formula; symmetry; case; method; remark; result
β-Si3N4; #176; germanium atom occupying a silicon lattice site complexed with an aluminum atom occupying a silicon lattice site; PBE0; -; "pair binding energy (> 0 is attractive) for Al(Si)^{0} + Ge(Si)^{0} ⇌ (Al(Si)-Ge(Si))^{0} -0.06 eV; pair binding energy (> 0 is attractive) for Al(Si)^{-} + Ge(Si)^{0} ⇌ (Al(Si)-Ge(Si))^{-} -0.05 eV"
monoclinic HfO2; #14; strontium atom occupying a hafnium lattice site complexed with a strontium atom occupying a hafnium lattice site; r2SCAN meta-GGA; "the host may rearrange around Sr_Hf–Sr_Hf(+1); a lower state of Sr_Hf–Sr_Hf(+1) may be missing; the host may rearrange around Sr_Hf(+1); the host may rearrange around Sr_Hf(0)"; pair binding energy (> 0 is attractive) for Sr(Hf)^{0} + Sr(Hf)^{+} ⇌ (Sr(Hf)-Sr(Hf))^{+} 1.44 eV
monoclinic ZrO2; #14; interstitial fluorine complexed with a silicon atom occupying a zirconium lattice site; HSE06 hybrid DFT; "Si_Zr–F_i can rearrange into a lower defect; the host may rearrange around Si_Zr–F_i(+2); F_i(+1) can rearrange into a lower defect; F_i can rearrange into a lower defect"; pair binding energy (> 0 is attractive) for Si(Zr)^{+} + F(i)^{+} ⇌ (Si(Zr)-F(i))^{2+} 0.41 eV
alpha-Al2O3; -; interstitial copper complexed with a carbon atom occupying an oxygen lattice site; HSE06 hybrid DFT; "the host may rearrange around C_O–Cu_i(-3); the host may rearrange around Cu_i(-1); a level of C_O–Cu_i may be missing"; pair binding energy (> 0 is attractive) for Fermi energy at the conduction band edge 0.89 eV
bixbyite In2O3; Ia-3; Hf on In's site next to a vacancy of O; r2SCAN meta-GGA; -; "pair binding energy (> 0 is attractive) for Hf(In)^{+} + V(O)^{2+} ⇌ (Hf(In)-V(O))^{3+} -1.01 eV; pair binding energy (> 0 is attractive) for Hf(In)^{+} + V(O)^{+} ⇌ (Hf(In)-V(O))^{2+} -0.80 eV"
wurtzite GaN; -; beryllium atom occupying a gallium lattice site complexed with an aluminum atom occupying a gallium lattice site; HSE06 hybrid DFT; -; "pair binding energy (> 0 is attractive) for Al(Ga)^{0} + Be(Ga)^{0} ⇌ (Al(Ga)-Be(Ga))^{0} 0.00 eV; pair binding energy (> 0 is attractive) for Al(Ga)^{0} + Be(Ga)^{-} ⇌ (Al(Ga)-Be(Ga))^{-} -0.02 eV"
alpha-quartz GeO2; #152; oxygen–germanium divacancy; r2SCAN meta-GGA; "the host may rearrange around v_Ge–v_O(0); v_Ge–v_O(0) may not be converged; v_Ge–v_O can rearrange into a lower defect; v_Ge can rearrange into a lower defect"; pair binding energy (> 0 is attractive) for V(Ge)^{0} + V(O)^{0} ⇌ (V(Ge)-V(O))^{0} 3.75 eV
β-Ga2O3; #12; silicon atom occupying a gallium lattice site complexed with a chlorine atom occupying an oxygen lattice site; PBE0; -; pair binding energy (> 0 is attractive) for Cl(O)^{+} + Si(Ga)^{+} ⇌ (Cl(O)-Si(Ga))^{2+} -1.16 eV
ordered Hf0.5Zr0.5O2; #7; interstitial hydrogen complexed with the hafnium vacancy, ordered alloy phase; PBE0; "the host may rearrange around v_Hf–H_i(0); the host may rearrange around v_Hf(-1); v_Hf can rearrange into a lower defect"; pair binding energy (> 0 is attractive) for V(Hf)^{-} + H(i)^{+} ⇌ (V(Hf)-H(i))^{0} 1.48 eV
hexagonal La2O3; #164; oxygen vacancy complexed with an aluminum atom occupying a lanthanum lattice site; HSE06 hybrid DFT; a level of v_O(-1) may be missing; pair binding energy (> 0 is attractive) for Al(La)^{-} + V(O)^{-} ⇌ (Al(La)-V(O))^{2-} 0.28 eV
4H-SiC; -; carbon vacancy complexed with a titanium atom occupying a silicon lattice site; HSE06 hybrid DFT; -; "pair binding energy (> 0 is attractive) for Ti(Si)^{0} + V(C)^{2+} ⇌ (Ti(Si)-V(C))^{2+} 0.75 eV; pair binding energy (> 0 is attractive) for Ti(Si)^{0} + V(C)^{+} ⇌ (Ti(Si)-V(C))^{+} 1.54 eV; pair binding energy (> 0 is attractive) for Ti(Si)^{0} + V(C)^{0} ⇌ (Ti(Si)-V(C))^{0} 1.95 eV; pair binding energy (> 0 is attractive) for Ti(Si)^{0} + V(C)^{-} ⇌ (Ti(Si)-V(C))^{-} 2.75 eV; pair binding energy (> 0 is attractive) for Ti(Si)^{0} + V(C)^{2-} ⇌ (Ti(Si)-V(C))^{2-} 3.08 eV"
zincblende InP; #216; interstitial hydrogen complexed with a beryllium atom occupying an indium lattice site; HSE06 hybrid DFT; -; "pair binding energy (> 0 is attractive) for Fermi energy at the valence band edge 0.87 eV; pair binding energy (> 0 is attractive) for Fermi energy at mid-gap 0.87 eV; pair binding energy (> 0 is attractive) for Fermi energy at the conduction band edge 0.82 eV; pair binding energy (> 0 is attractive) for neutral pair from neutral constituents 2.23 eV"